DFT results

HSE06 run on Ba₂InAlSe₅ (Cmc2₁, orthorhombic), (0 1 0) surface plane, Se-terminated, with Se and Al beneath, from the bulk band edges finished: electron affinity = 4.3 eV
HSE06 run on KBaFeO₃ (Cmce, orthorhombic), (0 1 0) surface plane, K-terminated, with O beneath, from the bulk band edges finished: electron affinity = -0.5 eV
r2SCAN run on Ti₂Pd₂InBi (I4̄2d, tetragonal), (0 0 1) surface plane, terminated by a half-occupied layer of Pd, with Ti₂InBi beneath, from the bulk band edges finished: electron affinity = 3.8 eV
r2SCAN run on Sr2Cu(PO4)2 (C2/m), (20-1) surface, ending in Sr over O, from the bulk band edges finished: electron affinity = 3.0 eV
r²SCAN+U run on MnGe(BO₃)₂ (R3̄, rhombohedral), (011̄2) surface plane, B-terminated, with O beneath, from the bulk band edges finished: electron affinity = 3.1 eV
r2SCAN run on MgGaF5 (C2221), (001) surface, ending in half a plane of F over F, from the bulk band edges finished: electron affinity = 4.0 eV
r²SCAN+rVV10 run on Ca₆ZrSe₈ (Fm3̄m, cubic), (1 0 0) surface plane, Se-terminated, with Ca₄Se₂ beneath, from the bulk band edges finished: electron affinity = 3.1 eV
r2SCAN run on pyrite-type SnO₂, (1 0 0) surface plane, O-terminated, with Sn beneath, from the bulk band edges finished: electron affinity = 6.7 eV [observed: SnO2 (P42/mnm): electron affinity = 4.8 eV]